DFT results

With PBEsol, we obtain for Si: the Si(001) surface with 3 Cl, 1 P and 1 Si added, structure c62853 an energy change from the start of 0.54 eV.